Simulation summary

We ran r2SCAN on HSE06 geometries on Zn on Al's site next to Zn on Al's site in wurtzite AlN in P63mc (charge +1, spin 3/2, about Cs symmetry, nucleus: N with 3 Al at 1.89 to 1.91 Å and 1 Zn at 2.17 Å, with the most spin, mean of 2 alike) (remark: in a test radical the isotropic part was over 25% off the all-electron value) and found that its ¹⁴N isotropic hyperfine coupling constant is 10.0 MHz and its ¹⁴N dipolar HFCC A_dip (A∥ = A_iso + 2A_dip) is 8.25 MHz.